First-principles data

formula & symmetry & system & functional & remark & result \\
\hline
LuAgS₂ & I4₁/amd & +1.6% equibiaxial strain in (100) & PET-OMat-S (machine-learned potential) & - & cell volume per atom 22 Å3/atom \\
tellurium(II) bromide (TeBr₂) & P4₂/mnm & - & GLLB-SC & - & theoretical band gap 1.7 eV \\
antifluorite Rb2Se & Fm-3m & at 4 GPa & GW (G0W0@LDA) & - & theoretical direct band gap 4.008 eV \\
PrTiO₂S & P4/mmm & - & MACE-MPA-0 (machine-learned potential) & not the ground state & E_form -2.6 eV/atom \\